Computed values

We ran r2SCAN+rVV10 on the reaction [C2H3O2]* + Ru(chd)(CO)3 → [C2H3O2]Ru(chd)(CO)2* + CO (Ru(chd)(CO)3 = tricarbonyl(1,3-cyclohexadiene)ruthenium) at a full inhibitor layer of acetic acid (bound by AcOH → C2H3O2* + ½ H2; 7.6 per nm²), less one molecule per cell, on bare Ru(0001) surface (1.57 nm² surface unit cell) (remark: not checked against measurements; from a constrained structure, not a true saddle) and found that its transition-state energy relative to the separated reactants is 1.83 eV and its activation barrier from the adsorbed state is 2.36 eV.

We ran LDA on r2SCAN+rVV10 geometries on a vacuum-separated Hf0.5Zr0.5O2 (101) slab containing 5 cation planes and constructed from the tetragonal structure (space group P42/nmc) (3 HCl adsorbed on each side of the slab per 45 Å² cell, Hf and Zr on alternating planes, indexed to a 3.6 × 3.6 × 5.2 Å bulk cell) (remark: not checked against measurements; it may have no barrier to the lower form; sensitive to the arrangement of H; only metastable) and found that its unsigned vacuum potential jump ΔV_vac between opposite faces is 0.34 eV.